Calculated properties

Within r2SCAN meta-GGA, intermetallic Hf3Pt12Sn (space group #123) is found to have a 5d-projected electron count per Hf site in the occupied bands of 2.9, an occupied Hf 5d band center relative to the Fermi level of -4.19 eV, a 5d-projected electron count per Pt site in the occupied bands of 9.0, an occupied Pt 5d band center relative to the Fermi level of -3.82 eV, a 5s-projected electron count per Sn site in the occupied bands of 1.4 and an occupied Sn 5s band center relative to the Fermi level of -8.44 eV.
K3BiO3 (potassium bismuth oxide) (space group #217) was studied in r2SCAN meta-GGA, where its 2p-projected electron count per O site in the occupied bands equals 5.1 and its DOS-weighted average of E − E_VBM over occupied O 2p states equals -1.13 eV.
LaCo5Zn7 (space group Imm2) was studied in r2SCAN meta-GGA, where its 3d-projected electron count per Zn site in the occupied bands equals 10 and its occupied Zn 3d band center relative to the Fermi level equals -7.51 eV.
CdSnF6 (cadmium tin fluoride) (space group #148) was studied in r2SCAN meta-GGA, where its 4d-projected electron count per Cd site in the occupied bands equals 9.9, its DOS-weighted average of E − E_VBM over occupied Cd 4d states equals -4.03 eV, its 5s-projected electron count per Sn site in the occupied bands equals 0.5, its DOS-weighted average of E − E_VBM over occupied Sn 5s states equals -5.44 eV, its 5p-projected electron count per Sn site in the occupied bands equals 0.6 and its DOS-weighted average of E − E_VBM over occupied Sn 5p states equals -2.75 eV.
intermetallic Sc2Pd2Ga3 (space group #12) was studied in r2SCAN meta-GGA, where its 4p-projected electron count per Ga site in the occupied bands equals 2.4 and its occupied Ga 4p band center relative to the Fermi level equals -3.25 eV.
RbGaO2 (rubidium gallium oxide) (space group #61) was studied in r2SCAN meta-GGA, where its 2p-projected electron count per O site in the occupied bands equals 5.1 and its DOS-weighted average of E − E_VBM over occupied O 2p states equals -1.30 eV.
Within r2SCAN meta-GGA, IrKAsO6 (space group #149) is found to have a 4p-projected electron count per As site in the occupied bands of 1.1, a DOS-weighted average of E − E_VBM over occupied As 4p states of -5.80 eV, a 2p-projected electron count per O site in the occupied bands of 4.8 and a DOS-weighted average of E − E_VBM over occupied O 2p states of -3.19 eV.
Ra2LaPtO6 (radium lanthanum platinum oxide) (space group #225) was studied in r2SCAN meta-GGA, where its 2p-projected electron count per O site in the occupied bands equals 5.0 and its occupied O 2p band center relative to the Fermi level equals -2.42 eV.